Computed values

ordered In<sub>0.5</sub>Al<sub>0.5</sub>Se (P-1) | PET-MAD-S 1.6 (machine-learned potential) | E<sub>form</sub>: -0.79 eV atom⁻¹